Calculated properties

formula; symmetry; system; functional; remark; result
Ba3Pb5; Cmcm; geometry optimized at the r²SCAN level, axis convention b < a < c; HSE06 + Boltzmann transport with a constant mean free path; the same calculation in r2SCAN missed its lab check; "apparent carrier concentration from the magnitude of the mean Hall coefficient at 295 K 3.85 ×10²² cm⁻³; Hall mobility μ_H at 295 K per nanometer of mean free path 0.422 cm² V⁻¹ s⁻¹"
amorphous InGaZnO4 quenched at 270 K/ps; -; "In atom (bonded to 5 O; 3.48 Å from the defect) at an O vacancy holding one H (charge +1; as H on metal; the missing O was bonded to 2 In and 2 Zn; nearest metals Zn at 2.0 Å, Zn at 2.0 Å, In at 2.1 Å, Zn at 3.2 Å and Ga at 3.3 Å)"; HSE06 on r2SCAN geometries; "such values missed their lab check, which had only other elements; a learned potential made the glass; includes a lasting rearrangement of the glass"; C_Q (e²qQ/h) of ¹¹⁵In -202 MHz
SiC; P6_3mc; single Shockley stacking fault (1SSF) (4,2) on the (0001) plane, 6H stacking, Zhdanov indices ordered towards the Si face, biaxial ε_∥ = +2%, positive for tension; PBEsol on r2SCAN geometries; not checked against measurements; fault energy per unit area 2.7 mJ/m²
H2 adsorbed on the Mo(110) surface precovered with 10.7 × 10^14 H atoms/cm²; -; simulation cell of 1.12 nm² in the surface plane; rev-vdW-DF2; it may split as it lands; "shortest adsorbate-to-substrate H–Mo bond distance 1.92 Å; internal H-H bond length of the adsorbate 0.85 Å"
an adlayer of NH2 on N-terminated ε-TaN(10-11); -; 1.12 nm² cell; rev-vdW-DF2; the surface itself rearranges; "work function at a coverage of 11.6 per nm² 3.06 eV; average net Bader charge on each adsorbate at 11.6 nm^-2 -0.53 e"
dicobalt hexacarbonyl tert-butylacetylene adsorbed on fluorinated α-Al2O3(0001), with 15.3 bridging F per nm²; -; associative (non-dissociative) adsorption at 0.73 nm⁻²; RPBE-D3//r2SCAN+rVV10; not checked against measurements; adsorption energy E_ads (negative = exothermic) -0.71 eV
CH3CH2CH2CH adsorbed on Ru/Si-terminated CsCl-type RuSi(110); -; -; rev-vdW-DF2; -; "net QTAIM charge on the adsorbate -0.90 e; adsorption-induced work function change at a coverage of one adsorbate per 0.97 nm² -0.52 eV; highest unscaled harmonic adsorbate frequency ω_max 3003 cm-1"
gas-phase DEA reaction SiH3(NSi2H6) + e⁻ → SiH2(NSi2H6) + H⁻; -; -; B2GP-PLYP-D3(BJ)//ωB97X-D3(BJ); not checked against measurements; E_th (thermochemical, 0 K) 3.28 eV
non-crystalline SiO2 with 4.1 surface OH groups per square nanometer; -; "reaction [C5H9O2]* + Ru(tmm)(CO)3 → [C5H9O2]Ru(tmm)(CO)2* + CO (Ru(tmm)(CO)3 = tricarbonyl(trimethylenemethane)ruthenium) at a full inhibitor layer of pivalic acid (bound by tBuCOOH + OH* → C5H9O2* + H2O; 2.8 per nm²), lateral cell area: 1.45 nm²"; HSE06-D3(BJ)//r2SCAN+rVV10; "not checked against measurements; an unconfirmed saddle; one patch of a glass that a learned potential made; the slab has a lower form"; "E_TS − E(separated reactants) 1.53 eV; E_a from the adsorbed state 2.16 eV"
clean (110)-oriented RuAl surface; -; "C atom (in C8H10O2Ru; bonded to 3 H and C; one of 2 alike) of reacted tricarbonyl(2,3-dimethylbutadiene)ruthenium (split into C8H10O2Ru (on Al and Ru) and CO (on Ru)), adsorbed at a surface density of 1.00 × 10¹⁴ per cm²"; r2SCAN ΔSCF on r2SCAN+rVV10 geometries; "its lab check passed, but had no case like this; other products may be lower; a charge-transfer final state, so the main line may lie higher"; C 1s binding energy (referenced to the Fermi level, calibrated to one measured line) 284.65 eV
rutile TiO2 supercell (8 formula units) with 1 Al substituting for Ti and 1 F for O; -; lowest-energy configuration found, relaxed to zero stress, space group Cm, parent rutile axes with a ≤ b; PBEsol on r2SCAN+rVV10 geometries; not checked against measurements; "mean Born effective charge Z*_aa of Al 3.59 e; mean aluminum dynamical effective charge along the b axis 3.59 e; Born effective charge along c averaged over all Al ions 3.85 e; mean Born effective charge Z*_aa of Ti 5.77 e; mean titanium dynamical effective charge along the b axis 5.77 e; Born effective charge along c averaged over all Ti ions 6.90 e"
ordered inverse spinel Zn2SnO4; P4_122; point defect Sb_Zn, Wyckoff 4c, CN = 4 (O), d_avg = 1.99 Å, μ_i = μ_i(elemental phase); HSE06; not checked against measurements; "formation energy for E_F in the middle of the band gap 1.30 eV; preferred defect charge q with the electron chemical potential at mid-gap 3 e; formation energy E_f of the defect with charge +3 for a Fermi level at the top of the valence band -3.70 eV; formation energy E_f of the defect with charge +1 for a Fermi level at the top of the valence band -0.01 eV"